First-principles data

Sc₂Ca₂Si₂O (I4/mmm, #139) by r²SCAN → mean phonon frequency (Ca) 163 cm-1, mean phonon frequency (Sc) 223 cm-1, mean phonon frequency (Si) 239 cm-1, mean phonon frequency (O) 381 cm-1
WSnO₄ (P2₁/c, #14) by r²SCAN → mean phonon frequency (Sn) 108 cm-1, mean phonon frequency (W) 191 cm-1, mean phonon frequency (O) 439 cm-1